MS-B86bl run on ordered MgSe0.5Te0.5(110) surface (I-42d), 17.5 Å thin film finished: electron affinity = 2.87 eV
DFT (PBEsol) run on Ca2V2O7 (C2/m), (110) surface, 5.6 Å film finished: electron affinity = 3.67 eV
WC run on TlBr (P63/mmc), (11-20) surface, 11.2 Å film finished: electron affinity = 3.02 eV
DFT (r2SCAN) run on Na3Ba3PBi2 (P-62m), (10-10) surface, 14.5 Å film finished: electron affinity = 2.32 eV
BEEF-vdW run on BaAl2S4 (I422), (100) surface, 3.8 Å film finished: electron affinity = 3.42 eV
DFT (LDA) run on Ag2TeS2Se(010) surface (Cmc21), 4.2 Å thin film finished: electron affinity = 4.20 eV
PBEsol+D3 run on InSiTe3 (P-31m), atomically thin sheet, 2L finished: electron affinity = 4.56 eV
DFT (LDA) run on AgYS2(110) surface (C2/m), 11.5 Å thin film finished: electron affinity = 3.56 eV
r2SCAN+SOC run on CdCl2-type cobalt(II) chloride, atomically thin sheet, 3L finished: electron affinity = 5.39 eV
hybrid DFT (HSE06) run on double perovskite lanthanum zinc titanate(010) surface, 5.6 Å thin film finished: electron affinity = 1.61 eV
DFT (PBEsol) run on RaPbTeO6 (P312), (11-20) surface, 5.5 Å film finished: electron affinity = 5.32 eV
vdW-DF-cx run on MgCdSSe (Pmc21), (010) surface, 21.5 Å film finished: electron affinity = 4.47 eV
r2SCAN+D3(BJ)+SOC run on CaSrSb(100) surface (I4/mmm), 4.8 Å thin film finished: electron affinity = 2.15 eV
DFT (PBEsol) run on Cd2MgSSe2(010) surface (Cmc21), 3.6 Å thin film finished: electron affinity = 3.58 eV
DFT (LDA) run on Zn2BeS3(010) surface (Imm2), 16.5 Å thin film finished: electron affinity = 3.52 eV
HSEsol run on HfSbTe(100) surface (Immm), 3.8 Å thin film (remark: doubtful: this k-mesh is coarse for a metal) finished: electron affinity = 4.00 eV
BEEF-vdW run on TaMoReSe6 (Cm), sheet, 2 layers finished: electron affinity = 4.46 eV
hybrid DFT (HSE06) run on CdZn2Te3(100) surface (Cmc21), 6.6 Å thin film finished: electron affinity = 3.14 eV
TM run on ZnCsAs(010) surface (C2/m), 10.4 Å thin film finished: electron affinity = 2.22 eV
DFT (PBEsol) run on Zn2CaSb2(110) surface (Amm2), 12.2 Å thin film (remark: doubtful: the cells may differ in a second way, such as a distortion that only some of them made, so their differences needn't come from the stated change) finished: electron affinity = 3.72 eV
r2SCAN+D3(BJ) run on Ga2In2Se5Te (Cm), atomically thin sheet, 2L (remark: doubtful) finished: electron affinity = 5.93 eV
r2SCAN+D4 run on ordered InP0.75As0.25(11-20) surface (R3m), 4.2 Å thin film finished: electron affinity = 3.50 eV
HISS run on ZnBeGe2As4(100) surface (I-42m), 13.8 Å thin film finished: electron affinity = 4.54 eV
HSEsol run on iron(II) niobate(010) surface (C2/m), 7.5 Å thin film finished: electron affinity = 2.83 eV
vdW-DF2 run on ordered GaSe0.5S0.5 (Imm2), atomically thin sheet, 1-layer slab finished: electron affinity = 3.87 eV
r2SCAN+D3(BJ) run on Mn2PbI6 (C2/m), atomically thin sheet, 2L finished: electron affinity = 3.72 eV
hybrid DFT (HSE06) run on PbCN2 (Pnma), sheet, 2 layers finished: electron affinity = 2.19 eV
DFT (r2SCAN) run on MnCs2F2Cl4(100) surface (I4/mmm), 13.8 Å thin film finished: electron affinity = 5.65 eV
DFT (LDA) run on HgZnS2 (Pna21), (010) surface, 15.9 Å film finished: electron affinity = 4.99 eV
r2SCAN+rVV10 run on LiCsSeO4(110) surface (F-43m), 11.5 Å thin film finished: electron affinity = 2.01 eV
r2SCAN+SOC run on Ga3NPSb(11-20) surface (P3m1), 7.5 Å thin film finished: electron affinity = 4.32 eV
sX-LDA run on silver copper sulfide(100) surface (Pnma), 15.9 Å thin film finished: electron affinity = 3.14 eV